{"compound": "WMo3O12", "space_group": "Pm", "system": "N substituting for O (site 10 of 12), 8.33% N", "method": "r2SCAN+rVV10", "total spin magnetic moment of the cell [μ_B]": 1, "maximum spin magnetic moment on a single atom [μ_B]": 0.659}
{"compound": "Sr2CoReO6", "space_group": "I4/m", "system": "(100) surface, 8.4 Å film", "method": "GGA-PBE", "remark": "not the ground state; doubtful", "electron affinity χ [eV]": 4.14}
{"compound": "Al5P2As3", "space_group": "Imm2", "system": "neutral phosphorus-on-arsenic antisite defect (P_As) (site 1 of 2), 30-atom host supercell, chemical potentials taken from the elemental phases", "method": "GGA-PBEsol", "defect formation energy [eV]": -0.26}
{"compound": "HfZrN2", "space_group": "P-6m2", "method": "GGA-PBE", "density of electronic states g(E) within roughly 0.2 eV on either side of the Fermi level [states/eV per atom]": 0.281, "arithmetic mean of the Voigt and Reuss shear moduli [GPa]": 157.2, "Young's modulus (Voigt–Reuss–Hill average) [GPa]": 391.2, "C11 [GPa]": 500.1, "C12 [GPa]": 141.4, "C13 [GPa]": 120.8}